| Formula | Symmetry | Functional | Remark | Excess enthalpy over a mechanical mixture of Fmm2 Ag$_{2}$HgSnSe$_{2}$Te$_{2}$ and Fmm2 Ag$_{2}$HgSnS$_{2}$Te$_{2}$ [meV atom⁻¹] |
|---|---|---|---|---|
| Ag$_{2}$HgSnSeSTe$_{2}$ | Cm, no. 8 | vdW-DF-cx | doubtful: it includes the strain energy of another functional's geometry | -2.292 |